Calculated properties

The (10-10) surface of NaMo3Se3 (P63/m) (ending in Se over Na) was studied in r2SCAN, where its tensile surface stress averaged over directions equals 0.0 N/m.
Sn on Bi's site in BiMg2O2(PO4) (Pnma) (in the growth that favours it most) was studied in r²SCAN with HSE06 band edges, where its formation energy with Fermi level at valence band top (charge +1) equals 0.00 eV, its formation energy with Fermi level at valence band top (charge 0) equals 1.68 eV and its formation energy with Fermi level at valence band top (charge -1) equals 4.17 eV.
Within r²SCAN+U, a (010) slab of BaCo4InO7 (P1, triclinic) (terminated by Co over O and BaCoInO, from the bulk band edges) is found to have an electron affinity of 3.4 eV.
A (10-10) slab of BaGa2O4 (barium gallate) (P6_322, hexagonal) (terminated by Ba2O2 over Ga2O3, from the bulk band edges) was studied in HSE06, where its electron affinity equals 1.4 eV.
A (001) slab of SrRhSb (P2_1/c, monoclinic) (terminated by Rh over Sr) was studied in r²SCAN+rVV10, where its outer atoms move out from slab middle (Rh) equals -0.07 Å.
A H interstitial in enargite-type copper(I) tetrathiophosphate (in the growth limit that most favours this defect) was studied in r²SCAN with HSE06 band edges, where its formation energy with Fermi level in mid gap equals 1.87 eV.
A (001) slab of LaCr2Si2C (P4/mmm, tetragonal) (terminated by La over Si) was studied in r2SCAN, where its work function equals 2.7 eV.
Within r²SCAN with HSE06 band edges, a Zn vacancy defect in stannite-type copper zinc tin selenide (in the growth limit that most favours this defect) (remark: further charges may be stable) is found to have a formation energy with Fermi level at valence band top (charge -1) of 1.66 eV and a formation energy with Fermi level at valence band top (charge -2) of 1.87 eV.
A (011) slab of NbFeGe (Amm2, orthorhombic) (terminated by a half-occupied layer of Fe over NbFeGe) was studied in r2SCAN, where its work function equals 4.3 eV.
Interstitial O diffusion in GdTiO3 (Pnma, orthorhombic) (ion charge: -2, path: the easiest) was studied in HSE06 on a learned potential's paths, where its migration barrier equals 0.39 eV.
A (001) slab of monoclinic Pt3Si (terminated by a half-occupied layer of Pt over Pt) was studied in r2SCAN, where its outer atoms move out from slab middle (Pt) equals -0.41 Å.
Within r²SCAN with HSE06 band edges, a H vacancy defect in tetragonal sodium tetrahydridoborate (P4_2/nmc, tetragonal) is found to have a transition level above valence band (+1/0) of 4.01 eV, a transition level below conduction band (+1/0) of 3.60 eV and a transition level above valence band (0/-1) of 5.44 eV.
Within r²SCAN with HSE06 band edges, Al on Sn's site in Al4SnO7 (Pmn21) (in the growth that favours it most) is found to have a formation energy with Fermi level in mid gap of 2.64 eV.
Ca on Hf's site next to W on Hf's site in monoclinic HfO2 (P21/c) was studied in HSE06 (remark: the host may rearrange around Ca_Hf–W_Hf(+3); the host may rearrange around Ca_Hf(0)), where its binding energy (positive if they attract) (Fermi level at the host's own trapped hole's level) equals 0.38 eV.
A Mg vacancy defect in Mg2SnSiP4 (I-4, tetragonal) (Wyckoff 2c, x = 0, y = 0.5, z = 0.25) was studied in r²SCAN with HSE06 band edges (remark: further charges may be stable), where its unpaired electrons (charge +4) equals 0.00, its unpaired electrons (charge +3) equals 1, its unpaired electrons (charge +2) equals 0.00, its unpaired electrons (charge -1) equals 1 and its unpaired electrons (charge -2) equals 0.00.
Within r²SCAN+rVV10, a (001) slab of Ag2CdSiSe3S (Cm, monoclinic) (terminated by a half-occupied layer of Ag over 2 Se and, on the other side, terminated by a half-occupied layer of Ag over Se) is found to have a mean surface energy of 0.39 J/m² and a mean tensile surface stress averaged over directions of 0.0 N/m.